optB86b-vdW gives the (112̄0) face of Cl₂INa in P6₃/mmc (t_film = 10.9 Å) a theoretical direct gap E_g,dir of 1.631 eV.